According to SOGGA, Br substituting for S (site 1 of 3) in BeLa3LuS7 (P63) (1 in 14) (remark: doubtful) has a net spin magnetisation per cell of 0.498 μB and a largest local magnetic moment (spin contribution) of 0.139 μB.